[PBEsol] α-V2O5 in Pmmn, (100) surface, 8.8 Å film: electron affinity = 5.74 eV [observed: V2O5 (Pmmn): electron affinity = 6.46 eV]
[optB88-vdW] tetragonal Ru-Cu-Al compound RuCu4Al10 in I4/mmm: density of states within about 0.4 eV of the Fermi level = 0.369 states/eV per atom